Computed values

With r2SCAN+rVV10, we obtain for C4H6N10 in P21/c an elastic tensor component C44 of 31.6 GPa, an elastic tensor component C55 of 19.6 GPa, an elastic tensor component C66 of 9.7 GPa, an elastic tensor component C15 of 4.5 GPa, an elastic tensor component C25 of 16.1 GPa and an elastic tensor component C35 of 22.4 GPa.
Calculations on monoclinic UPb3Na2Te6 in #12 with r2SCAN+rVV10 yield an occupation n_6s per Pb atom of 2.0, a centre of gravity of the occupied Pb 6s states with respect to the top of the valence band of -7.58 eV, an occupation n_6p per Pb atom of 1.7, an occupation n_6d per U atom of 2.4, an occupation n_5f per U atom of 2.9 and a centre of gravity of the occupied U 5f states with respect to the top of the valence band of -0.73 eV.
Calculations on trigonal CdHgS2 in #156 with r2SCAN+rVV10 yield an energy offset between the first and second valence bands of 0.00 eV.
Calculations on the 119Sn Mössbauer spectrum of AgCuCdSnSe4 in I-4 with r2SCAN+rVV10 yield a Sn Mössbauer shift δ (w.r.t. CaSnO3 or SnO2) of 1.82 mm/s, a nuclear quadrupole splitting of Sn of -0.12 mm/s, a main component V_zz of the EFG tensor at Sn of 1.47 ×10²¹ V/m² and an electric field gradient asymmetry η at the tin nucleus of 0.00.
With DFT (r2SCAN), we obtain for tetragonal AlHf4P in #97 an interband ε_2 averaged over 800–2500 nm of 31.
Calculations on CrNi6Pt2 in C2/m with DFT (r2SCAN) yield a magnitude of m_s(Cr) with SOC of 2.64 μB, a magnitude of m_s(Pt) with SOC of 0.20 μB and a net μ_spin (SOC) of 7.47 μB per formula unit.
Calculations on orthorhombic PtNi4Fe in #65 with DFT (r2SCAN) yield a B_0 of 216 GPa.
Calculations on monoclinic Au3AgSr3 in #12 with DFT (r2SCAN) yield an average net Bader charge per Sr atom of 1.37 e, an average net Bader charge per Ag atom of -0.46 e and an average net Bader charge per Au atom of -1.22 e.